[HSE06] monoclinic HfO2, defect pair of fluorine at the oxygen position and niobium at the hafnium position, charge 0, spin 1, on the O site with 3 Hf at a mean 2.08 Å, about C1 symmetry, nucleus: Nb with 6 O at 2.09 to 2.27 Å and 1 F at 2.22 Å, part of the defect and with the most spin: spin density integrated over the atom's Voronoi cell = 1.517 electrons, atomic s spin population ρs (PAW sphere) = 0.009 electrons, net p-electron spin within the atom's projector augmented-wave sphere = 0.014 electrons, d-projected spin magnetization within the atom's PAW sphere = 1.457 electrons